FeBN2 [P-6m2]; GGA-PBE (remark: doubtful: it includes the strain energy of another functional's geometry); heat of formation 0.22 eV atom⁻¹